Computed values

Cl5RbTl4 (Pmn2_1, #31)
functional: r2SCAN+rVV10
magnetization M: 0.00 μB per atom